Crystal & Case & Method & Highest occupied molecular orbital (HOMO) energy at r = 1 Å [eV] & Highest occupied molecular orbital (HOMO) energy at r = 1.1 Å [eV] & Highest occupied molecular orbital (HOMO) energy at r = 1.2 Å [eV] & Highest occupied molecular orbital (HOMO) energy at r = 1.3 Å [eV] & Highest occupied molecular orbital (HOMO) energy at r = 1.4 Å [eV] & Highest occupied molecular orbital (HOMO) energy at r = 1.5 Å [eV] \\
\hline
Ta + Hg system (two neutral atoms in free space) & most stable electronic state found & scalar-relativistic r2SCAN & -4.61 & -4.82 & -5.04 & -4.95 & -4.62 & -4.35 \\